Calculated properties

We ran GGA-PBE on Al_Ga (site 1 of 3) in Lu2CoGa8 (P4/mmm) (6.25% Al doping) and found that its density of states within about 0.4 eV of the Fermi level is 0.349 states/eV per atom. When CSi3 (Pm) is calculated with GGA-PBEsol, the density of states within about 0.4 eV of the Fermi level is 0.189 states/eV per atom. We ran LDA on W2ZrMoTe8 (Pm) and found that its density of states within about 0.4 eV of the Fermi level is 0.423 states/eV per atom. We ran GGA-PBE on RuCoNiPt2Al5 (Amm2) and found that its density of states within about 0.4 eV of the Fermi level is 0.366 states/eV per atom, its spin polarisation near the Fermi level is -6.04 %, its largest spin moment on one atom is 0.869 μB and its energy of mixing from RuCoNi3Al5 and RuCoPt3Al5 in the Amm2 structure is -6.051 meV/atom. We ran r²SCAN on neutral Vac_Ag in fcc metallic silver (27-site supercell) (remark: doubtful) and found that its density of states within about 0.4 eV of the Fermi level is 0.255 states/eV per atom. When cubic Laves phase LaRu2 is calculated with GGA-PBE, the density of states within about 0.4 eV of the Fermi level is 1.444 states/eV per atom. We ran GGA-PBEsol on neutral Vac_Co in Co4Al3Fe (Im-3m) (32-site supercell) and found that its density of states within about 0.4 eV of the Fermi level is 0.566 states/eV per atom, its spin polarisation near the Fermi level is 11.08 %, its net spin moment of the cell is 17.04 μB and its largest spin moment on one atom is 2.651 μB. When In substituting for Si (next to 8 Mo and 2 Si) in tetragonal Mo5Si3 (I4/mcm) (16.7% In) is calculated with LDA, the density of states within about 0.4 eV of the Fermi level is 0.602 states/eV per atom. When neutral Vac_Sb in InGa2SbAs2 (P3m1) (24-site supercell) is calculated with PBE+D3 (remark: doubtful), the density of states within about 0.4 eV of the Fermi level is 0.139 states/eV per atom. We ran r²SCAN on PdAuSn8 (C2) and found that its density of states within about 0.4 eV of the Fermi level is 0.393 states/eV per atom. When Pb substituting for Al in Nb6AlSiC4 (P-6m2) (1 in 4) is calculated with r²SCAN, the density of states within about 0.4 eV of the Fermi level is 0.402 states/eV per atom. When PtAgIrAu3 (P4mm) is calculated with WC, the density of states within about 0.4 eV of the Fermi level is 0.697 states/eV per atom. We ran RPBE on neutral Vac_Pb in Ru4Pb4O13 (I-4m2) (42-site supercell) and found that its density of states within about 0.4 eV of the Fermi level is 0.551 states/eV per atom. We ran r²SCAN on Nb_W in alpha-wolfram (12.5% Nb doping) and found that its density of states within about 0.4 eV of the Fermi level is 0.388 states/eV per atom. When a neutral Si vacancy in Li15Si4 (I-43d) (38-atom cell) is calculated with GGA-PBEsol (remark: doubtful), the density of states within about 0.4 eV of the Fermi level is 0.193 states/eV per atom. We ran GGA-PBE on neutral Mo_Se (site 2 of 4) in TaMo3S4Se4 (P3m1) (36-site supercell) and found that its density of states within about 0.4 eV of the Fermi level is 0.320 states/eV per atom. When H substituting for N (next to 2 Nb and 4 Ti) in Ti2NbVN4 (Pmmm) (6.25% H) is calculated with GGA-PBEsol, the density of states within about 0.4 eV of the Fermi level is 0.545 states/eV per atom. We ran GGA-PBE on γ-TiCu and found that its density of states within about 0.4 eV of the Fermi level is 0.623 states/eV per atom. We ran GGA-PBEsol on In substituting for Al (next to 1 Ag and 4 Al) in La2AuAgAl6 (Cmm2) (1 in 18) and found that its density of states within about 0.4 eV of the Fermi level is 0.289 states/eV per atom. We ran optB88-vdW on Nb_W in delta-tungsten mononitride (1 of 18 replaced) and found that its density of states within about 0.4 eV of the Fermi level is 0.523 states/eV per atom. When Mo_Hf in Hf2Zr2C3N (R-3m) (1 of 8 replaced) is calculated with GGA-PBEsol, the density of states within about 0.4 eV of the Fermi level is 0.245 states/eV per atom. We ran GGA-PBE on Hf3Mo2WN6 (P-62m) and found that its density of states within about 0.4 eV of the Fermi level is 0.481 states/eV per atom. When a Bi dopant on an Ir site in Na2IrO3 (No. 12) (25% Bi substitution) is calculated with GGA-PBE, the density of states within about 0.4 eV of the Fermi level is 0.384 states/eV per atom, the spin polarisation near the Fermi level is -27.60 %, the net spin moment of the cell is 1.953 μB and the largest spin moment on one atom is 0.634 μB. When Al_Zn in CuZn (R-3m) (1 of 16 replaced) is calculated with GGA-PBE, the density of states within about 0.4 eV of the Fermi level is 0.262 states/eV per atom. We ran LDA on La2Pd2Pt2Ga3Al3 (P-3m1) and found that its density of states within about 0.4 eV of the Fermi level is 0.428 states/eV per atom. We ran MS2 on SrAl2Si2 (P-3m1) and found that its density of states within about 0.4 eV of the Fermi level is 0.093 states/eV per atom. We ran r²SCAN on neutral Vac_N (site 3 of 3) in Ti6CN5 (P-1) (24-site supercell) and found that its density of states within about 0.4 eV of the Fermi level is 0.378 states/eV per atom. We ran GGA-PBE on N_O (4-fold site) in Sr2RuSnO6 (I4/m) (16.7% N doping) (remark: not the ground state) and found that its density of states within about 0.4 eV of the Fermi level is 0.268 states/eV per atom, its spin polarisation near the Fermi level is 9.55 %, its net spin moment of the cell is 2.817 μB and its largest spin moment on one atom is 1.634 μB. We ran AM05 on Pt_Fe (next to 4 Co, 6 Fe and 4 Ni) in Fe3Co2Ni (P4/mmm) (16.7% Pt doping) and found that its density of states within about 0.4 eV of the Fermi level is 0.957 states/eV per atom, its spin polarisation near the Fermi level is -53.16 %, its net spin moment of the cell is 21.81 μB and its largest spin moment on one atom is 2.942 μB. We ran r2SCAN+rVV10 on InGaNAs (P3m1) and found that its density of states within about 0.4 eV of the Fermi level is 0.255 states/eV per atom. We ran GGA-PBEsol on KFe2As2 (I4/mmm) and found that its density of states within about 0.4 eV of the Fermi level is 0.783 states/eV per atom, its spin polarisation near the Fermi level is -54.44 % and its largest spin moment on one atom is 0.813 μB. We ran GGA-PBE on a two-dimensional (2D) nanosheet of Ta3PtS8 and found that its density of states within about 0.4 eV of the Fermi level is 0.535 states/eV per atom and its highest zone-centre vibration of the computed cell is 339.8 cm⁻¹.